With r2SCAN+rVV10, we obtain for the band of the bend of OH bonded to Si (the highest in wavenumber of 4 such; one mode per cell) at the reacting site before the step O-H* + HfCl4 → O-HfCl3* + HCl on amorphous SiO2 surface with 4.1 OH groups per nm² (in-plane cell area of 1.5 nm²) (remark: not checked against measurements; one small patch, and a learned potential made the glass) an infrared intensity (per cell, field normal to the surface) of 8.0 km/mol.